A (001)-oriented surface of ZrP2O7 (Pnnm, #58) (5.4 Å thick film) was studied in r²SCAN, where its average nearest-neighbor distance equals 1.562 Å, its slab thickness between the outermost nuclei equals 6.163 Å and its shortest nearest-neighbor distance equals 1.446 Å.
A (11-20)-oriented surface of corundum-type Ti2O3 (7.6 Å thick film) was studied in r²SCAN, where its ionization potential (IP) equals 3.90 eV.
A (010)-oriented surface of PdSeI2 (P-1, #2) (12.7 Å thick film) was studied in MGGAC, where its ionization potential (IP) equals 5.98 eV.
Ga on the Hg site (Ga_Hg) (site 2 of 2) in ordered Hg0.6Zn0.4Te (C2, #5) (1/9 substitution) was studied in r²SCAN, where its substitution energy E_sub equals 0.40 eV.